Q: What does LDA give for the (001) facet of calcium hexafluorotitanate (CaTiF<sub>6</sub>) (space group Fm-3m, no. 225) (film thickness 16.5 Å)?
A: The E<sub>surf</sub> is 0.39 J m⁻².